At the PET-OMAD-S (machine-learned potential) level, Al3Sc2In2N7 (space group I4/mmm) (ε_biax = +1.5% in the (001) plane) shows an E(ε) − E(0) of 5.134 meV per atom and an average in-plane stress (σxx + σyy)/2 (tensile > 0) of 5.000 GPa.
According to HSE06, HfNb2Mo (space group Immm) (remark: doubtful: it includes the strain energy of another functional's geometry) has a formation energy from the elements of -0.05 eV atom⁻¹.